Calculated properties

* Y3Sc2Al2N7 (R3m), -0.5% biaxial strain in the (0001) plane: PBE lattice constant a 3.234 Å, lattice constant c 55.28 Å, density 5.060 g/cm³, mean distance to the nearest neighbour 2.259 Å, shortest distance from Y to its first shell of neighbours 2.362 Å, longest distance from Y to its first shell of neighbours 2.374 Å